DFT results

When orthorhombic Ba2SiSe4 (Pnma) is calculated with HSE, the computed energy gap is 3.03 eV.
We ran HSE on tetragonal Ba2SeF2 (I4/mmm) and found that its computed energy gap is 3.84 eV.
When trigonal Ga5AlSb5As (P3m1) is calculated with HSE, the computed energy gap is 0.72 eV.
When rhombohedral Cu7HgTeI7 (R3m) is calculated with r²SCAN, the computed energy gap is 0.44 eV.
We ran HSE on tetragonal BaMg2As2 (I4/mmm) and found that its computed energy gap is 1.12 eV.
We ran r²SCAN on monoclinic lithium niobite (Cm) and found that its computed energy gap is 0.79 eV.